1. LuAgSe2 [P212121], (001) surface plane, 13.4 Å slab: r2SCAN surface energy σ 0.52 J/m^2
2. ordered Hf0.5Zr0.5O2 [Pmmn], (100) surface plane, 5.4 Å slab: PET-OMat-S (machine-learned potential) surface energy σ 1.67 J/m^2
3. Pd3PtTe4 [P-3m1], (10-10) surface plane, 7.2 Å slab: r2SCAN (remark: doubtful: it includes the strain energy of another functional's geometry) surface energy σ 0.37 J/m^2
4. cesium hexafluoroantimonate (CsSbF6) [R-3], (11-20) surface plane, 7.6 Å slab: optB88-vdW surface energy σ 0.24 J/m^2
5. Co2Al3 [C2/m], (100) surface plane, 14.8 Å slab: PBEsol (remark: doubtful: the cells may differ in a second way, such as a distortion that only some of them made, so their differences needn't come from the stated change) surface energy σ 1.02 J/m^2
6. hafnium orthosilicate (HfSiO4) [P21/c], (001) surface plane, 5.0 Å slab: PBE surface energy σ 0.95 J/m^2
7. ordered Cd0.5Zn0.5Te [P3m1], (11-20) surface plane, 6.6 Å slab: LDA (remark: doubtful: it includes the strain energy of another functional's geometry) surface energy σ 0.34 J/m^2
8. HfCoGa [P-62m], (10-10) surface plane, 11.9 Å slab: PBEsol surface energy σ 2.43 J/m^2
9. MgV2O6 [C2/m], (010) surface, 6.9 Å film: r2SCAN surface energy σ 0.57 J/m^2
10. tin(II) sulfide (SnS) [Pnma], (010) surface plane, 4.0 Å slab: LDA surface energy σ 0.46 J/m^2
11. Li5In4 [P-3m1], (11-20) surface plane, 9.4 Å slab: PET-OMAD-S (machine-learned potential) surface energy σ 0.61 J/m^2
12. ordered In0.5Ga0.5N [P3m1], (11-20) surface plane, 5.0 Å slab: RPBE (remark: doubtful: it includes the strain energy of another functional's geometry) surface energy σ 1.21 J/m^2
13. tetragonal zirconium dioxide, (100) surface plane, 8.9 Å slab: PET-OMat-S+D3(BJ) (machine-learned potential) surface energy σ 1.77 J/m^2 [experiment: ZrO2 (tetragonal, P42/nmc): mean surface energy 0.9 J/m² (powder, nanostructure, surface enthalpy, nanocrystalline, area from XRD crystallite size, oxide melt solution calorimetry)]
14. InGaBAs3 [P3m1], (11-20) surface, 5.8 Å film: PBEsol surface energy σ 0.34 J/m^2
15. w-indium(III) nitride, (10-10) surface plane, 15.3 Å slab: MACE-MPA-0+D3(BJ) (machine-learned potential) surface energy σ 1.57 J/m^2
16. cotunnite-type barium iodide, (001) surface plane, 15.9 Å slab: PBEsol surface energy σ 0.25 J/m^2